Calculated properties

1. additional S atom in a-MoN, arithmetic mean over the sampled cells, lowest-energy position: r2SCAN (remark: a most stable site has a host atom moved to another place, and a lower one may have been missed; a learned potential made the glass) distance from S to the nearest host atom 2.34 Å, sulfur coordination number 6